Calculated properties

compound, space group, functional, mean Cl–neighbor distance (4 nearest neighbors) [Å]
Na2LiInBr4Cl2, P1, r²SCAN, 2.675